DFT results

With DD-PBE0 on HSE06 geometries, we obtain for Ge on In's site next to interstitial F in bixbyite In2O3 [Ia-3] (charge +1, spin 1/2, on the In site with 6 O at a mean 2.18 Å, about C1 symmetry, nucleus: In with 1 F at 2.14 Å and 6 O at 2.14 to 2.29 Å, 2.29 Å from the atom with the most spin) (remark: a lower, rearranged state exists) a quadrupole coupling eQVzz/h of ¹¹⁵In of -113 MHz and a net spin on the atom (in its Voronoi cell) of -0.003 electrons.